- silicon-I, nearest-neighbor C_i–N_Si pair, charge state -1, C1 symmetry: HSE06 at r2SCAN's lattice average N–Si bond length (3 bonds of the defect N, 64-site supercell, single k-point) 1.769 Å, average C–Si bond length (4 bonds of the defect C, 64-site supercell, single k-point) 1.979 Å